C5H9NO3S (P1), at 4.5 GPa
functional: DD-r²SCANH
theoretical E_g^dir: 7.212 eV

CdZn2HgSe4 (I-4)
functional: HSE06
theoretical E_g^dir: 1.381 eV
direction-averaged hole mass m_h (harmonic mean): 0.232 m₀